Calculated properties

LiF3 (space group R-3m) was studied in PBE, where its D_calc equals 2.25 g/cm3, its energy relative to the most stable decomposition products equals 41 meV per atom and its cohesive energy (E_coh) equals 2.70 eV atom⁻¹.
Within r2SCAN+U, NiFeO₃ (space group R3̄) is found to have a D_calc of 5.54 g/cm3, an energy relative to the most stable decomposition products of 98 meV per atom and a density of states at the Fermi level of 0.23 per eV per atom.